DFT results

* Zr2Ir6B (P4/mmm): r²SCAN states at Fermi level with spin-orbit coupling 0.38 per eV per atom, cohesive energy with spin-orbit coupling 6.96 eV/atom
* Cl$_{8}$Co$_{2}$CsPb (No. 148): r²SCAN+U+rVV10 states at Fermi level with spin-orbit coupling 0.40 per eV per atom
* Ba7RhAu4 (Cm): r²SCAN states at Fermi level with spin-orbit coupling 0.66 per eV per atom
* CuTa$_{5}$ (No. 12): r²SCAN states at Fermi level with spin-orbit coupling 0.81 per eV per atom, cohesive energy with spin-orbit coupling 6.84 eV/atom